Calculated properties

CaMg3 (Fm-3m), lattice parameters set to Mg3La values
functional: PBEsol
mean NN distance: 3.215 Å
average distance from the Ca site to its 8 nearest neighbors: 3.215 Å

AuAs (P21/m), on the lattice of AuSb
functional: PBEsol
mean NN distance: 2.572 Å
average distance from the As site to its 6 nearest neighbors: 2.927 Å